Formula & Space group & Method & Magnitude of m_s(Ag) with SOC [μB] \\
\hline
AgPb(CO₃)₂ & C2/c & r2SCAN meta-GGA & 0.36 \\